SSbYZn (R3̄m, No. 166); HSE06+D3(BJ); incompressibility 70 GPa